- cubic GeLiRh₂ (space group Fm-3m), (111) surface: r2SCAN meta-GGA E_vac − EF 3.38 eV
- cubic BN: r2SCAN meta-GGA calculated density 3.50 g/cc, energy above the lowest-energy combination of other phases 73 meV atom⁻¹, cohesive energy 6.77 eV/atom [lab value: density 3.48 g/cm³ (cubic, zincblende, theoretical density), cohesive energy 6.5 eV per atom (cubic, corrected for zero-point energy)]
- ZrSnO4 (space group P2/c): G0W0 from r2SCAN theoretical Eg (G0W0) 5.71 eV
- FeCoPt2 (space group P4/mmm), neutral Co vacancy: r2SCAN meta-GGA net magnetic moment of the vacancy supercell relative to the pristine supercell -1.97 Bohr magnetons
- trigonal As₂O₆Sr (space group P-31m): r2SCAN meta-GGA calculated density 4.92 g/cc, energy above the lowest-energy combination of other phases -100 meV atom⁻¹, cohesive energy 4.63 eV/atom
- InSbSe (space group Pm): a fit to the RPA's screening (on r2SCAN's bands) screening parameter μ 1.12 Å⁻¹
- cubic IrRu₃ (space group Fm-3m): r2SCAN meta-GGA calculated density 14.11 g/cc, energy above the lowest-energy combination of other phases 582 meV atom⁻¹, cohesive energy 5.98 eV/atom, electronic density of states at the Fermi level N(EF) 1.09 per eV per atom
- tetragonal GaYZr (space group I4/mmm): r2SCAN meta-GGA (remark: the magnetic order is undecided) maximum atomic magnetic moment μ_max 0.14 Bohr magnetons, Fermi-level spin polarization magnitude 7 %, energetic preference for ferromagnetism over the lowest-lying alternative ordering 2 meV per magnetic atom
- cubic FeRh₇ (space group P4₃32), elements: metals: r2SCAN meta-GGA lowest E_f (antisite pair) -0.02 eV
- Ruddlesden-Popper Sr3Fe2O6 (space group I4/mmm), start: r²SCAN: spin-polarised G0W0 from r2SCAN (with r2SCAN+U's spin-orbit coupling added) Eg (r²SCAN+G₀W₀+SOC) 2.70 eV, CBM exchange splitting Δex (G₀W₀/r²SCAN + SOC) 0.00 eV, energy of the lowest unoccupied d level above the conduction band minimum (G0W0 on r2SCAN, with SOC) 0.00 eV
- cubic MnPtZn₂ (space group Fm-3m): r2SCAN meta-GGA theoretical E_gap 0.00 eV
- K2NiF4-type Ca₂GeO₄ (space group I4/mmm): r2SCAN+rVV10 modulus of rigidity 99 GPa, Young's modulus 245 GPa
- hexagonal B₂KPt₆Tl (space group P6/mmm), (11-21) surface: r2SCAN+rVV10 surface energy γ 1.30 J/m2
- orthorhombic GdTl₂ (space group Cmmm): r2SCAN meta-GGA bulk modulus 54 GPa
- monoclinic C₁₂F₁₀N₂ (space group C2/c): HSE06 hybrid DFT theoretical E_gap 2.83 eV
- tetragonal Be₁₂Ta (space group I4/mmm), (310) surface: r2SCAN meta-GGA surface energy γ 2.60 J/m2